crystal & case & method & Bader partial charge on the reacting Zr atom in the transition-state structure [e] & Bader partial charge on the reacting H atom in the transition-state structure [e] \\
\hline
hydroxylated m-ZrO$_2$($\bar{1}$11) with 4.5 × 10¹⁴ bridging OH/cm² & reaction BuPO3H2 → O2P(OH)Bu* + H* (by O-H scission; BuPO3H2 = butylphosphonic acid), surface cell area 1.33 nm² & r²SCAN+rVV10 & 2.72 & 0.66 \\